* zinc blende Al$_{0.75}$Sc$_{0.25}$N co-doped with 8.33% Mg and 8.33% Si on the cation sites, zero stress, one Al$_{28}$Sc$_{12}$Si$_4$Mg$_4$N$_{48}$ special quasirandom structure (SQS): r2SCAN+rVV10 effective coordination of Si atoms 3.9, mean Si bond length 1.782 angstrom, effective coordination of N atoms 3.7, mean N bond length 1.923 angstrom